Simulation summary

defect pyrochlore thallium niobate (211) surface by r2SCAN → surface energy 0.6 J/m2
nitrogen(III) fluoride (301) surface [Fd$\bar{3}$] by r2SCAN+rVV10 (remark: perhaps lowered by a distortion) → surface energy 0.0 J/m2